Computed values

1. cubic CoSi (cobalt monosilicide) in P213, No. 198, one H atom captured by the Si monovacancy: r2SCAN (remark: not checked against measurements) log10 of the vacancies per host atom needed to trap half of the H (100 °C) -19.4, log10 of the vacancies per host atom needed to trap half of the H (400 °C) -10.9, log10 of the vacancies per host atom needed to trap half of the H (800 °C) -7.0
2. tetragonal Nb4N3 in I4/mmm, No. 139, one H atom captured by the Nb monovacancy, energetically most favorable Nb site: r2SCAN+rVV10 on rescaled r2SCAN geometries (remark: not checked against measurements) log10 of the vacancies per host atom needed to trap half of the H (100 °C) -3.8, log10 of the vacancies per host atom needed to trap half of the H (400 °C) -2.5, log10 of the vacancies per host atom needed to trap half of the H (800 °C) -1.9